First-principles data

compound	space group	theory	result
wolframite InTaO4	P2/c	r²SCAN	depth of the self-trapped electron's level 0.67 eV; electron self-trapping energy 0.04 eV
Fe1 O4 V1	C2/m, monoclinic	r²SCAN+U	net magnetic moment 0.0 μB/atom